{"formula": "Ru3NiIr12", "sg": "Immm", "xc": "N12", "remark": "doubtful: it includes the strain energy of another functional's geometry", "energy of mixing from Ir3Ni and Ir3Ru in the I4/mmm structure [meV/atom]": 4.819}